Computed values

rev-vdW-DF2//r2SCAN+rVV10 gives the reaction N-H* + MoCl5 → N-MoCl4* + HCl at a full inhibitor layer of acetic acid (bound by AcOH + NH2* → C2H3O2* + NH3; 4.3 per nm²), less one molecule per cell, on amorphous Si3N4 with 4.3 NH2 and 4.3 NH per nm² (1.16 nm² cell) (remark: not checked against measurements; its edge-sharing tetrahedra may be unusually reactive; one patch of a glass that a learned potential made; the slab has a lower form) an overall energy change of reaction from isolated reactants to isolated products of -0.42 eV. DFT (r2SCAN) gives H_O in low-density a-InGaZnO<sub>4</sub> (4.75 g/cm³) (mean over sites) (remark: a learned potential made the glass; not checked against measurements; leaves out levels buried in the valence band, so may be too shallow; some of its traps are shallow in r2SCAN, and may ionise in a larger cell) an occupied KS defect level relative to the CBM, charge state -1 of -0.23 eV. HSE06-D3(BJ)//r2SCAN+rVV10 gives bis(cyclopentadienyl)dimethylhafnium adsorbed on a full inhibitor layer of acetic acid (bound by AcOH + OH* → C2H3O2* + H2O; 6.7 per nm²), less one molecule per cell, on OH-terminated amorphous HfO<sub>2</sub> (6.7 OH nm⁻²) (1.19 nm² cell) (remark: not checked against measurements; one patch of a glass that a learned potential made) a molecular adsorption energy, E(surface + molecule) − E(surface) − E(molecule) of -0.77 eV. r2SCAN+rVV10 gives single Ca atom on free-standing monolayer 1H-MoS<sub>2</sub> with one S of the top layer substituted by O (where it lands from below) a Q<sub>B</sub>(Ca) of 1.52 e, a distance of closest approach between Ca and S atoms of 2.62 Å and a distance of closest approach between Ca and Mo atoms of 3.34 Å. B2GP-PLYP-D3(BJ)//ωB97X-D3(BJ) gives the gas-phase ion-pair formation e⁻ + GaH(NMe2)2 → GaH(NMe2)⁺ + NMe2⁻ + e⁻ (remark: not checked against measurements) a thermochemical onset at 0 K of 9.28 eV. r2SCAN on HSE06 geometries predicts that Al on Ge's site in rutile GeO2 (P42/mnm) (charge 0, spin 1/2, about Cs symmetry, nucleus: O with 2 Ge at 1.85 to 1.87 Å and 1 Al at 1.91 Å, 2.66 Å from the atom with the most spin, mean of 2 alike) has a nuclear quadrupole coupling constant of ¹⁷O of 6.09 MHz and a N↑ − N↓ in the atom's Voronoi cell of 0.048 electrons. RPBE gives migration of Cl atoms through the bulk molybdenum lattice (remark: the same calculation in r2SCAN missed its lab check) a migration barrier of the Cl interstitial or interstitialcy of 0.08 eV. DFT-PBEsol predicts that the band of the C-H stretch of CH2 bonded to C and three Ru (the higher in wavenumber of 2 such; one mode per cell) at the reacting site before the step Et* + H* → C2H6 (earlier: C2H6 dissociates at a bond to H) on clean Ru(0001) surface (1.0 nm² cell) has an average length of the stretching bonds of 1.187 Å. DFT-PBEsol predicts that a single Mo adatom on W(110) with Pb in a quarter of its top layer (remark: not checked against measurements; the adatom is metastable, as it's lower once it enters or rearranges the surface; the added element's arrangement is assumed) has an adatom migration barrier for hopping in the most favourable direction of 1.822 eV and an activation energy for adatom exchange with a surface atom of 1.739 eV. DFT (r2SCAN) gives shear displacement by [001] across the (110) plane in Ru1 Ti1 (Pm-3m) (remark: not checked against measurements) a γ<sub>us</sub> (normal relaxation only) of 2234 mJ/m², a position of the unstable stacking fault as a fraction of the slip vector (normal relaxation only) of 0.5 and a maximum restoring stress, relaxation along the plane normal only of 23.96 GPa. DFT-PBEsol predicts that wz-AlN with a cation-site Gd concentration of 8.33% ((0001) film at -2% biaxial strain, one quasi-random Al44Gd4N48 cell, uniform polarization reversal through the layered hexagonal structure) (remark: the same calculation in r2SCAN+rVV10 missed its lab check; real films switch at far lower fields) has an intrinsic coercive field from max. dE/dP along the path, forward switching of 42.7 MV/cm and a backward intrinsic coercive field (maximum-slope estimate from the switching path) of 42.6 MV/cm. DD-PBE0 predicts that oxygen interstitial (O_i) in amorphous In-Ga oxide with In:Ga = 2:1 (at a site where it rests at charge 0 as a peroxide ion, with O bonded to In at 2.26 Å, In at 2.35 Å, and O bonded to Ga at 1.93 Å, In at 2.21 Å, In at 2.40 Å, Fermi level at the conduction band minimum, against ½O2) (remark: a learned potential made the glass; not checked against measurements, and a related check on crystals missed; one site in one model) has a formation energy at charge 0 of 1.24 eV. r2SCAN on HSE06 geometries predicts that C on Si's site next to interstitial H in alpha-quartz SiO2 (P3221) (charge 0, spin 1/2, about C1 symmetry, nucleus: O with 1 C at 1.37 Å and 1 Si at 1.65 Å, 1.37 Å from the atom with the most spin) (remark: this charge is never the stable one; in a test radical the isotropic part was over 25% off the all-electron value) has an isotropic hyperfine parameter a for ¹⁷O of -17.6 MHz and an anisotropic part b of the ¹⁷O hyperfine interaction (A∥ = a<sub>iso</sub> + 2b) of -16.8 MHz. r2SCAN + Landauer transport gives the Σ3 (441)/(225)[1-10] asymmetric tilt grain boundary in CsCl-type IrAl (remark: this method missed its lab check on pure metals' clean boundaries; may not be converged) an AR of 8.63 fΩ m², a mean electron reflection probability for incidence from the (441) grain of 72.7 %, a mean electron reflection probability for incidence from the (225) grain of 73.0 % and an area-normalized Landauer conductance of 0.08439 ×10¹⁵ S/m². RPBE//rev-vdW-DF2 gives dissociation of adsorbed CH<sub>3</sub>F into CH<sub>3</sub>* and F* on Si-terminated t-MoSi<sub>2</sub>(112) (tetragonal) (remark: a structure isn't fully relaxed) an activation barrier relative to the adsorbed reactant of 0.60 eV and a TS energy vs. gas-phase reactant of 0.67 eV. PBE0-D3(BJ)//ωB97X-D3(BJ) predicts that gaseous Al(tBu)2 (name: bis(tert-butyl)aluminium) has an adiabatic ionization energy (AIE) of 5.86 eV.